Calculated properties

Calculations on C<sub>14</sub>H<sub>16</sub>O<sub>3</sub> [P2<sub>1</sub>/m] with r2SCAN+rVV10 shifted to the HSE06 gap yield an Abbe number V<sub>d</sub> of 6.1. Calculations on lithium palladium fluoride (Li<sub>2</sub>PdF<sub>5</sub>) [Cmcm] with r2SCAN shifted to the HSE06 gap yield an Abbe number V<sub>d</sub> of 4.9. With r2SCAN+rVV10 shifted to the HSE06 gap, we obtain for C<sub>12</sub>H<sub>10</sub>Cl<sub>2</sub>N<sub>2</sub>Zn [P-1] an Abbe number V<sub>d</sub> of 6.8. With r2SCAN+rVV10 shifted to the HSE06 gap, we obtain for C<sub>16</sub>H<sub>14</sub>N<sub>2</sub>O<sub>10</sub> [P-1] an Abbe number V<sub>d</sub> of 11. With r2SCAN+rVV10 shifted to the HSE06 gap, we obtain for C7H8Br2 [P-1] an Abbe number V<sub>d</sub> of 5.5. Calculations on C<sub>10</sub>H<sub>15</sub>ClN<sub>4</sub>OSZn [P-1] with r2SCAN+rVV10 shifted to the HSE06 gap yield an Abbe number V<sub>d</sub> of 4.7. With r2SCAN+rVV10 shifted to the HSE06 gap, we obtain for C<sub>16</sub>H<sub>14</sub>Cl<sub>3</sub>N<sub>3</sub>O [P-1] an Abbe number V<sub>d</sub> of 5.5. With r2SCAN+rVV10 shifted to the HSE06 gap, we obtain for CsBrCl [I4/mmm] an Abbe number V<sub>d</sub> of 6.9. With r2SCAN shifted to the HSE06 gap, we obtain for KCsCl<sub>2</sub>F<sub>2</sub> [I4mm] an Abbe number V<sub>d</sub> of 26. Calculations on C<sub>13</sub>H<sub>22</sub>SSi<sub>2</sub> [P-1] with r2SCAN+rVV10 shifted to the HSE06 gap yield an Abbe number V<sub>d</sub> of 7.1. Calculations on C<sub>26</sub>H<sub>34</sub>N<sub>8</sub>NiO<sub>6</sub>S<sub>2</sub> [P-1] with r2SCAN+rVV10 shifted to the HSE06 gap yield an Abbe number V<sub>d</sub> of 11. Calculations on RbAtBr<sub>2</sub> [R-3m] with r2SCAN+rVV10 shifted to the HSE06 gap yield an Abbe number V<sub>d</sub> of 14. With r2SCAN+rVV10 shifted to the HSE06 gap, we obtain for C<sub>14</sub>H<sub>14</sub>O<sub>3</sub> [P-1] an Abbe number V<sub>d</sub> of 6.8. Calculations on SrCa3Cu2O6 [Cm] with r2SCAN shifted to the HSE06 gap yield an Abbe number V<sub>d</sub> of 11. With r2SCAN+rVV10 shifted to the HSE06 gap, we obtain for C<sub>19</sub>H<sub>13</sub>N<sub>3</sub> [P-1] an Abbe number V<sub>d</sub> of 11. With r2SCAN shifted to the HSE06 gap, we obtain for Rb2PtBr2F4 [I4/mmm] an Abbe number V<sub>d</sub> of 14. Calculations on rubidium iron selenide (Rb<sub>2</sub>FeSe<sub>2</sub>) [Ibam] with r2SCAN+rVV10 shifted to the HSE06 gap yield an Abbe number V<sub>d</sub> of 5.7. Calculations on C<sub>22</sub>H<sub>30</sub>N<sub>4</sub>O<sub>12</sub>Zn<sub>3</sub> [P-1] with r2SCAN+rVV10 shifted to the HSE06 gap yield an Abbe number V<sub>d</sub> of 8.7. With r2SCAN+rVV10 shifted to the HSE06 gap, we obtain for C<sub>8</sub>H<sub>8</sub>O<sub>4</sub>F<sub>2</sub> [P-1] an Abbe number V<sub>d</sub> of 9.0.